Fe6RhIr (P4/mmm) was studied in r²SCAN, where its Fe–Rh nearest-neighbor distance equals 2.54 Å, its shortest Fe–Fe distance equals 2.55 Å and its Fe–Ir nearest-neighbor distance equals 2.55 Å.

Within r2SCAN+rVV10, C4H4N2 (Pna2_1) is found to have a C–H nearest-neighbor distance of 1.08 Å and a C–N nearest-neighbor distance of 1.33 Å.

RbI2Br4 (Fddd) was studied in r2SCAN+rVV10, where its I–Br nearest-neighbor distance equals 2.67 Å and its Rb–Br nearest-neighbor distance equals 3.50 Å.

Ag3MnO4 (C2/m) was studied in r2SCAN+U, where its Mn–O nearest-neighbor distance equals 1.90 Å and its Ag–O nearest-neighbor distance equals 2.12 Å.

Sc8CuSe3 (Pm) was studied in r²SCAN, where its Sc–Cu nearest-neighbor distance equals 2.68 Å and its Sc–Se nearest-neighbor distance equals 2.70 Å.

Li8RhO6 (R-3) was studied in r²SCAN, where its Li–O nearest-neighbor distance equals 1.87 Å and its Rh–O nearest-neighbor distance equals 2.04 Å.

GeTe (Cmcm) was studied in r2SCAN+rVV10, where its Ge–Te nearest-neighbor distance equals 2.70 Å.

Within r²SCAN, Y4(Te4O10)(SO4)4 (P-1) is found to have a S–O nearest-neighbor distance of 1.47 Å, a Te–O nearest-neighbor distance of 1.81 Å and an Y–O nearest-neighbor distance of 2.13 Å.

Ca4AsSe2Cl (I4/mmm) was studied in r2SCAN+rVV10, where its Ca–As nearest-neighbor distance equals 2.83 Å, its Ca–Cl nearest-neighbor distance equals 2.93 Å and its Ca–Se nearest-neighbor distance equals 2.94 Å.

Within r²SCAN, Ti2Nb6Mo (P-1) is found to have a Nb–Mo nearest-neighbor distance of 2.75 Å, a shortest Nb–Nb distance of 2.76 Å and a Ti–Nb nearest-neighbor distance of 2.81 Å.

LaNiGa (P21/c) was studied in r²SCAN, where its Ni–Ga nearest-neighbor distance equals 2.37 Å and its La–Ni nearest-neighbor distance equals 2.71 Å.

LaNiPdGa (P-6m2) was studied in r²SCAN, where its Ni–Ga nearest-neighbor distance equals 2.50 Å, its Pd–Ga nearest-neighbor distance equals 2.58 Å, its La–Ni nearest-neighbor distance equals 2.91 Å and its La–Pd nearest-neighbor distance equals 3.03 Å.

Within r²SCAN, PtGaO2 (R-3m) is found to have a Ga–O nearest-neighbor distance of 1.96 Å and a Pt–O nearest-neighbor distance of 2.03 Å.

Within r2SCAN+rVV10, (HCl)(Cl2) (P-1) is found to have a H–Cl nearest-neighbor distance of 1.30 Å and a shortest Cl–Cl distance of 2.02 Å.

Within r2SCAN+rVV10, KLaS2 (P6_3/mmc) is found to have a La–S nearest-neighbor distance of 2.90 Å and a K–S nearest-neighbor distance of 3.25 Å.

C12H12ErNaO12 (C222_1) was studied in r2SCAN+rVV10, where its H–O nearest-neighbor distance equals 0.97 Å, its H–C nearest-neighbor distance equals 1.08 Å, its C–O nearest-neighbor distance equals 1.25 Å, its shortest C–C distance equals 1.38 Å, its Er–O nearest-neighbor distance equals 2.25 Å and its Na–O nearest-neighbor distance equals 2.31 Å.

Within r²SCAN, CuCrSe4 (P2_1/c) is found to have a shortest Se–Se distance of 2.39 Å, a Cr–Se nearest-neighbor distance of 2.53 Å and a Cu–Se nearest-neighbor distance of 2.55 Å.

AuCH5SBr3 (P1) was studied in r2SCAN+rVV10, where its C–H nearest-neighbor distance equals 1.09 Å, its H–S nearest-neighbor distance equals 1.36 Å, its H–Br nearest-neighbor distance equals 2.26 Å and its Au–Br nearest-neighbor distance equals 2.45 Å.

CsCuNiF5 (Imma) was studied in r2SCAN+U, where its Cu–F nearest-neighbor distance equals 1.86 Å, its Ni–F nearest-neighbor distance equals 2.01 Å and its Cs–F nearest-neighbor distance equals 2.98 Å.

Within r²SCAN, Ca2ZnGa6 (C2/m) is found to have a Zn–Ga nearest-neighbor distance of 2.61 Å, a shortest Ga–Ga distance of 2.63 Å and a Ca–Ga nearest-neighbor distance of 3.09 Å.

Ta2Sn (I4/mmm) was studied in r²SCAN, where its shortest Ta–Ta distance equals 2.87 Å and its Ta–Sn nearest-neighbor distance equals 2.96 Å.

CaAg4P2 (R-3m) was studied in r²SCAN, where its Ag–P nearest-neighbor distance equals 2.59 Å and its Ca–P nearest-neighbor distance equals 3.09 Å.

Within r²SCAN, Sr3AgSn2 (Pnma) is found to have an Ag–Sn nearest-neighbor distance of 2.85 Å and a Sr–Ag nearest-neighbor distance of 3.29 Å.

V2Ru (C2/m) was studied in r²SCAN, where its V–Ru nearest-neighbor distance equals 2.53 Å and its shortest V–V distance equals 2.55 Å.

Within r²SCAN, NaEuAlH6 (F-43m) is found to have an Al–H nearest-neighbor distance of 1.73 Å, a Eu–H nearest-neighbor distance of 2.58 Å and a Na–H nearest-neighbor distance of 2.58 Å.

Rb2LiMnBr5 (Cmc2_1) was studied in r2SCAN+U+rVV10, where its Li–Br nearest-neighbor distance equals 2.42 Å, its Mn–Br nearest-neighbor distance equals 2.60 Å and its Rb–Br nearest-neighbor distance equals 3.31 Å.

K2Cu3As4O12 (C2/m) was studied in r2SCAN+U, where its As–O nearest-neighbor distance equals 1.66 Å, its Cu–O nearest-neighbor distance equals 1.95 Å and its K–O nearest-neighbor distance equals 2.79 Å.

Mg2Zr3Ag2 (Cmmm) was studied in r²SCAN, where its Mg–Ag nearest-neighbor distance equals 2.84 Å, its Zr–Ag nearest-neighbor distance equals 3.00 Å and its shortest Zr–Zr distance equals 3.15 Å.

Within r2SCAN+U, SrFeTeO6 (C2) is found to have a Fe–O nearest-neighbor distance of 1.88 Å, a Te–O nearest-neighbor distance of 1.89 Å and a Sr–O nearest-neighbor distance of 2.52 Å.

Mg2PaPuO8 (Cmmm) was studied in r²SCAN, where its Pu–O nearest-neighbor distance equals 1.89 Å, its Pa–O nearest-neighbor distance equals 2.02 Å and its Mg–O nearest-neighbor distance equals 2.03 Å.

Rb4BeBr6 (Cm) was studied in r2SCAN+rVV10, where its Be–Br nearest-neighbor distance equals 2.15 Å and its Rb–Br nearest-neighbor distance equals 3.25 Å.

Ra2CdO2Cl2 (C2/m) was studied in r2SCAN+rVV10, where its Cd–O nearest-neighbor distance equals 2.01 Å, its Ra–O nearest-neighbor distance equals 2.61 Å and its Cd–Cl nearest-neighbor distance equals 3.14 Å.